Crystal  Space group  Functional  Result
BaMgAg₂In  I-4m2  r²SCAN  number of electrons in occupied 5p states per In atom 2.9; mean energy of the filled indium 5p states measured from the Fermi level -2.16 eV
WRhB  Cmcm  r²SCAN  real part ε1 of the complex permittivity for 633 nm light -5.8; imaginary part of the dielectric function at 633 nm 30
SrCu₄Sb₂  R-3m  r²SCAN  Im ε_inter at ħω = 0.5 eV 9.6; Im ε_inter at ħω = 0.75 eV 11; Im ε_inter at ħω = 1 eV 7.7; Im ε_inter at ħω = 1.25 eV 7.0; Im ε_inter at ħω = 1.5 eV 11; Im ε_inter at ħω = 2 eV 17
CeAg₃Br₇  Cm  r2SCAN+rVV10  volume per atom 31.7 Å^3/atom
Sr₃Al₃Ge₂SbO₁₄  P321  r²SCAN  band gap pressure coefficient 48.3 meV/GPa; calculated ∂Eg/∂(ln V) -5.24 eV; calculated V(∂Eg^dir/∂V) -5.25 eV; modulus of hydrostatic compression 108 GPa
BaAg₂Si₂  P4/nmm  r²SCAN  real part ε1 of the complex permittivity for 633 nm light -6.5; imaginary part of the dielectric function at 633 nm 9.6
ZrAl₂B₂₈  P1  r²SCAN  average electron effective mass 0.98 m_0
TiTa₃Mo₂  P4/mmm  r²SCAN  real part ε1 of the complex permittivity for 633 nm light -2.2; imaginary part of the dielectric function at 633 nm 22
Ag₂GeTe₃  Imm2  r2SCAN+rVV10  elastic stiffness constant C11 64.4 GPa; elastic stiffness constant C12 33.1 GPa; elastic stiffness constant C13 45.0 GPa; elastic stiffness constant C22 68.1 GPa; elastic stiffness constant C23 38.3 GPa; elastic stiffness constant C33 55.6 GPa
ZrTi₄Cu  P4/mmm  r²SCAN  volume per atom 17.2 Å^3/atom
Ti₄WIr₅  P4/mmm  r²SCAN  shortest Ti–Ir bond length 2.69 Å; shortest W–Ir bond length 2.76 Å
LaRh₄B  P6/mmm  r²SCAN  Vzz(B) -0.52 ×10²¹ V/m²; B-site field-gradient asymmetry parameter 0.00; abs(CQ) for B 0.507 MHz; highest ν_NQR(B) 0.254 MHz